Computed values

We ran r2SCAN meta-GGA on triclinic BaSc2(P2O7)2 (P-1, #2) and found that its avg. Bader vol. (Ba) is 26.3 Å³, its avg. Bader vol. (Sc) is 8.3 Å³, its avg. Bader vol. (P) is 2.8 Å³ and its avg. Bader vol. (O) is 16.3 Å³.

We ran r2SCAN meta-GGA on ScNi9Al2 (P4/mmm) and found that its ΔEf is -0.40 eV per atom.

We ran r2SCAN meta-GGA on Mg8Sn2Bi (C2/m) and found that its average Mg Bader charge is 1.09 e, its average Sn Bader charge is -3.14 e and its average Bi Bader charge is -2.43 e.

We ran r2SCAN+rVV10 on orthorhombic AlReCl8 (Cmcm, #63) and found that its magnetic moment at the Re site is 1.08 μB.

We ran r2SCAN meta-GGA on VNi6Rh (Amm2) and found that its (ρλ)_max (worst transport axis) is 10.9 ×10⁻¹⁶ Ω m² and its transport spin polarisation is -3 %.

We ran r2SCAN meta-GGA on tetragonal NiRu4Al5 (P4/mmm, #123) and found that its CIE L* is 68, its CIELAB a* is 9, its b* value is 0.00 and its colour coordinate C* (CIELAB) is 9.

We ran r2SCAN+U on Rb3NaMn2O8 (P-3m1) and found that its conduction-band effective mass is 4.80 m_e.

When CaCu5-type YbCu5 is calculated with r2SCAN meta-GGA, the imaginary part of the interband dielectric function at 0.5 eV is 133, the imaginary part of the interband dielectric function at 0.75 eV is 57, the imaginary part of the interband dielectric function at 1 eV is 31, the imaginary part of the interband dielectric function at 1.25 eV is 24, the imaginary part of the interband dielectric function at 1.5 eV is 16 and the imaginary part of the interband dielectric function at 2 eV is 9.7.

We ran r2SCAN meta-GGA on cubic Cu6GeMoS8 (F-43m, #216) and found that its DOS-weighted average of E − E_VBM over occupied Mo 4d states is -3.62 eV, its S 3p electron count per atom (filled states) is 4.7 and its DOS-weighted average of E − E_VBM over occupied S 3p states is -4.16 eV.

We ran r2SCAN meta-GGA on tetragonal In4GeS3 (I4/mmm, #139) and found that its bulk modulus K is 67 GPa.

We ran r2SCAN meta-GGA on monoclinic Hf3Zr2Rh2 (C2/m, #12) and found that its (ρλ)_max (worst transport axis) is 24.5 ×10⁻¹⁶ Ω m².

When orthorhombic TaRhP (Pnma, #62) is calculated with r2SCAN meta-GGA, the unscreened free-electron (Drude) plasma energy is 3.20 eV, the lowest principal unscreened plasma frequency is 3.07 eV, the solar absorptance at zero transmittance is 48 %, the daylight transmittance of a 10 nm film is 20 % and the mean imaginary dielectric constant ε₂ due to interband transitions at wavelengths of 800 to 2500 nm is 25.